We ran LDA on a Mn substitutional on Fe in FeCuI4 (#5) (on 1 of 6 sublattice sites) and found that its net spin moment of the cell is 1 μB and its largest spin moment on one atom is 3.958 μB.
When the ScAsTe (010) surface (#62) (7.8 Å slab) is calculated with r2SCAN+SOC, the electron affinity is 4.29 eV.